Calculated properties

ordered Ga0.4Al0.6N in Imm2, orthorhombic (shear strain of +4.5% between the [001] and [100] directions) was studied in mBJ, where its hole mass (harmonic mean over directions) equals 0.713 m_e.
Within PET-MAD-S 1.6 (machine-learned potential), intermetallic Sr2Zn3Ga4Pb in P-4m2, tetragonal (+1.6% strain applied along the [110] axis) is found to have a volume of 22 Å³/atom.